DFT results

Rh3CuZn2, (010) film, about 13 Å thick ({110} on the underlying cubic axes); HSE; vacuum work function: 4.91 eV
CrCuBaAs2 (space group I-4m2), (100) face, 8.1 Å film; HSE; vacuum work function: 3.80 eV
BaSi(010) surface (space group Pnma), 6.1 Å thin film; HSE; vacuum work function: 2.58 eV
Nb$_3$Ti$_3$GeSi$_2$, thin (10$\bar{1}$0)-oriented layer, film thickness ~12 Å, plane indexed on the ordered lattice, Sn replacing the outermost Si atoms; HSE; vacuum work function: 4.41 eV
Cr5Al (space group P4/mmm), (101) surface, 8.2 Å film; GGA-PBEsol (remark: doubtful); vacuum work function: 3.94 eV
PtIr(001) surface (space group I4$_1$/amd), 11.6 Å thin film; optPBE-vdW; vacuum work function: 5.84 eV
Ta5W4Ru, (110) film, about 9 Å thick, with Ni for the outermost Ru; GGA-PBEsol; vacuum work function: 4.80 eV
Pt$_2$Ca$_2$Ge(100) surface (space group Fdd2), 4.9 Å thin film; optB88-vdW; vacuum work function: 3.64 eV
Sn$_2$Pt(010) surface (space group P2$_1$/c), 13.1 Å thin film; HSE; vacuum work function: 4.18 eV
FeCoNi2 (space group P-3m1), (10-10) surface, 6.4 Å film; GGA-PBEsol; vacuum work function: 5.04 eV
OsO2Cl2, I substituting for Cl in a sheet, 1 in 8; HISS (remark: doubtful: this k-mesh is coarse for a metal); vacuum work function: 7.93 eV
RhRuTi$_2$(110) surface (space group Fm$\bar{3}$m), 8.6 Å thin film; vdW-DF3-opt1; vacuum work function: 4.61 eV